Q: What does B2GP-PLYP-D3(BJ)//ωB97X-D3(BJ) give for the gas-phase dissociative electron attachment e⁻ + CrO2Et2 → Cr(O)Et2⁻ + O (remark: not checked against measurements; the double hybrid and the other functionals disagree)?
A: The thermodynamic energy threshold E_thr at 0 K is 5.27 eV.

Q: What does B2GP-PLYP-D3(BJ)//ωB97X-D3(BJ) give for the gas-phase dissociative ionization e⁻ + Hf(EtCp)(NMe2)3 → Hf(EtCp)(NMe2)2 + NMe2⁺ (rearranged) + 2 e⁻ (remark: not checked against measurements)?
A: The thermodynamic energy threshold E_thr at 0 K is 9.70 eV.

Task: estimate the B2GP-PLYP-D3(BJ)//ωB97X-D3(BJ) result for the gas-phase dissociative ionization e⁻ + CoCp(CO)(NCMe) → Co(CO)(NCMe) + Cp⁺ + 2 e⁻ (NCMe: acetonitrile) (remark: not checked against measurements; a ground state's spin is unsure; spin-contaminated).
Answer: thermodynamic energy threshold E_thr at 0 K 11.11 eV

Task: estimate the B2GP-PLYP-D3(BJ)//ωB97X-D3(BJ) result for the gas-phase dissociative electron attachment e⁻ + Se(NH2)(NEt2) → Se(NEt2)⁻ + NH2 (remark: not checked against measurements).
Answer: thermodynamic energy threshold E_thr at 0 K 0.68 eV